Simulation summary

* CH₃CH(CH₃)OH* → CH₃C(CH₃)OH* + H* on Mo(110) precovered with 5.3 Br/nm², 1.12 nm² surface supercell: RPBE//rev-vdW-DF2 (remark: the layer rearranges into a higher form than its reference, and a lower one may exist; the reactant is unbound in this method, so this means little) reaction barrier measured from the adsorbed reactant 1.71 eV